Computed values

Within DFT (PBE), Ga4Cr (C2/m) (+2% biaxial strain in the (001) plane, other dimensions held) is found to have an avg. NN distance rNN of 2.741 Å, a minimum distance from Cr to its nearest neighbors of 2.817 Å and a d_max from Cr to its first coordination shell of 2.967 Å.

Within DFT (PBE), ramsdellite MnO2 (+3% biaxial strain in the (001) plane, other dimensions held) is found to have an avg. NN distance rNN of 1.926 Å, a minimum distance from O to its nearest neighbors of 1.923 Å and a d_max from O to its first coordination shell of 1.950 Å.

Tl2SbBi (P4mm) (on the lattice of In2SbBi) was studied in PBE+D3(BJ), where its avg. NN distance rNN equals 3.421 Å and its average Tl-site bond length (12 nearest neighbors) equals 3.429 Å.

Within DFT (PBE), GaSc2N3 (Immm) (on the lattice of Sc2InN3) is found to have an avg. NN distance rNN of 2.276 Å and an average Ga-site bond length (6 nearest neighbors) of 2.280 Å.

Within DFT (PBE), Sn2Pd3Ag3 (Pmm2) (on the lattice of Ag3Cu3Sn2) is found to have an avg. NN distance rNN of 2.836 Å and an average Pd-site bond length (12 nearest neighbors) of 2.894 Å.

TiSiO4 (P2_1) (on the lattice of SiGeO4) was studied in r2SCAN meta-GGA, where its avg. NN distance rNN equals 1.647 Å and its average Ti-site bond length (4 nearest neighbors) equals 1.802 Å.

Within DFT (PBEsol), Ti2CaSrO6 (I-42m) (+4.5% shear strain between [100] and [001]) is found to have an avg. NN distance rNN of 2.018 Å and a d_max from Ca to its first coordination shell of 2.974 Å.

Within DFT (PBE), Hg2Pr (P6/mmm) (+3.6% shear strain between [1-100] and [0001]) (remark: not the ground state) is found to have an avg. NN distance rNN of 3.099 Å, a minimum distance from Pr to its nearest neighbors of 3.363 Å and a d_max from Pr to its first coordination shell of 3.468 Å.

Within DFT (PBEsol), GeSiO4 (I4_1/amd) (on the lattice of HfSiO4) is found to have an avg. NN distance rNN of 1.736 Å and an average Ge-site bond length (8 nearest neighbors) of 2.153 Å.

SnIn2NiO6 (P-6m2) (+3.6% biaxial strain in the (0001) plane, other dimensions held) was studied in DFT (PBEsol), where its avg. NN distance rNN equals 2.035 Å, its minimum distance from In to its nearest neighbors equals 2.208 Å and its d_max from In to its first coordination shell equals 2.546 Å.

A 2D sheet of Mo2Se2TeS (+0.75% biaxial strain in its plane) was studied in DFT (PBE), where its avg. NN distance rNN equals 2.555 Å, its thickness t measured between outermost atomic centres equals 3.780 Å, its minimum distance from Te to its nearest neighbors equals 2.789 Å and its d_max from Te to its first coordination shell equals 2.813 Å.

Al8Cu4Y (I4/mmm) (+3% uniaxial strain along [110], other dimensions held) was studied in DFT (PBE), where its avg. NN distance rNN equals 2.660 Å, its minimum distance from Al to its nearest neighbors equals 2.589 Å and its d_max from Al to its first coordination shell equals 3.219 Å.

WNbCN (Pmm2) (+6.75% shear strain between [010] and [001]) was studied in DFT (PBE), where its avg. NN distance rNN equals 2.185 Å, its minimum distance from Nb to its nearest neighbors equals 2.220 Å and its d_max from Nb to its first coordination shell equals 2.274 Å.

ZnHg2Pb3Te6 (P3m1) (on the lattice of Cd3Hg2ZnTe6) was studied in DFT (PBE), where its avg. NN distance rNN equals 2.797 Å and its average Pb-site bond length (4 nearest neighbors) equals 2.983 Å.

Within DFT (PBEsol), a 2D sheet of CrCuO4 is found to have an avg. NN distance rNN of 1.820 Å, a thickness t measured between outermost atomic centres of 2.330 Å, a lattice parameter along the a axis of 2.711 Å, a unit-cell parameter b of 5.950 Å and an average Cu-site bond length (6 nearest neighbors) of 2.126 Å.

Within r2SCAN+D3(BJ), 1T-TiSe2 (P-3m1) (+2% biaxial strain in the (0001) plane, other dimensions held) is found to have an avg. NN distance rNN of 2.564 Å, a minimum distance from Ti to its nearest neighbors of 2.564 Å and a d_max from Ti to its first coordination shell of 2.564 Å.

Within PBE+D3(BJ), Sn2TaS6 (P-3m1) (on the lattice of TaSn2Se6) is found to have an avg. NN distance rNN of 2.582 Å and an average S-site bond length (3 nearest neighbors) of 2.582 Å.

Co2AlSi2 (P-3m1) (+3.38% shear strain between [11-20] and [0001]) was studied in DFT (PBE), where its avg. NN distance rNN equals 2.291 Å, its minimum distance from Al to its nearest neighbors equals 2.386 Å and its d_max from Al to its first coordination shell equals 2.395 Å.

Bi2Te (P-3m1) (on the lattice of Bi2Se) was studied in PBE+D3(BJ), where its avg. NN distance rNN equals 3.053 Å and its average first-shell bond length around the Te site equals 3.123 Å.

Within r2SCAN meta-GGA, KNiPS4 (P42/mnm) (+3% biaxial strain in the (001) plane, other dimensions held) is found to have an avg. NN distance rNN of 2.266 Å, a minimum distance from P to its nearest neighbors of 2.046 Å and a d_max from P to its first coordination shell of 2.051 Å.

Sn3HfS8 (C2/m) (+1.5% biaxial strain in the (100) plane, other dimensions held) was studied in r2SCAN+D3(BJ), where its avg. NN distance rNN equals 2.569 Å, its minimum distance from S to its nearest neighbors equals 2.554 Å and its d_max from S to its first coordination shell equals 2.603 Å.

Within DFT (PBE), Zn5C2Te (P-62m) (-3% biaxial strain in the (0001) plane, other dimensions held) is found to have an avg. NN distance rNN of 2.089 Å, a minimum distance from Zn to its nearest neighbors of 1.936 Å and a d_max from Zn to its first coordination shell of 2.029 Å.

Within DFT (PBE), MnVHf (Imma) (+2% uniaxial strain along [001], other dimensions held) is found to have an avg. NN distance rNN of 2.674 Å, a minimum distance from Hf to its nearest neighbors of 2.961 Å and a d_max from Hf to its first coordination shell of 3.116 Å.

BaZrAl4Ge4 (P2/m) (-1.5% biaxial strain in the (001) plane, other dimensions held) was studied in DFT (PBE), where its avg. NN distance rNN equals 2.613 Å, its minimum distance from Ba to its nearest neighbors equals 3.103 Å and its d_max from Ba to its first coordination shell equals 3.644 Å.